First-principles data

Compound, Symmetry, Case, Method, Remark, Result
Ge2ON2, No. 36, N antisite on the Ge site (NGe), r2SCAN with HSE06 band edges, -, number of unpaired electrons in the +1 charge state 0.00; number of unpaired electrons in the 0 charge state 1; number of unpaired electrons in the -1 charge state 0.00; number of unpaired electrons in the -2 charge state 1
Ca2ZrO4(010) slab, No. 55, "O termination above Ca, from the bulk band edges", HSE06, -, valence band maximum below the vacuum level 5.75 eV
1T-VS2, No. 164, dilute Cu dopant, r2SCAN+rVV10, it replaces V; with a chemical potential of -3.08 eV for the replaced atom, ΔH_sol (elemental solute reference) 0.66 eV
ZrNi2, Fd-3m, "(110) surface, ending in half a plane of Ni over ZrNi", r2SCAN, -, work function Φ 4.18 eV
Bi3Ga5O12, No. 230, "N substitutional on O (NO), Δμ at the growth limit of lowest defect ΔHf", r2SCAN with HSE06 band edges, -, formation energy with the Fermi level at midgap 2.25 eV
zinc-blende CuCl, F-43m, "(100) surface, ending in half a plane of Cu over Cl", r2SCAN, -, azimuthally averaged tensile surface stress 0.1 N/m
AlAsO4, P3121, "O vacancy, site 6c at 0.11 0.7 0.28, in the growth that favours it most", r2SCAN with HSE06 band edges, further charges may be stable, formation energy with the Fermi level at midgap 1.89 eV
C, Fd-3m, As on C's site next to interstitial C, r2SCAN, -, trap level Et − Ev (2+/+) -0.40 eV; trap level Et − Ev (+/0) 0.93 eV; trap level Et − Ev (0/−) 3.72 eV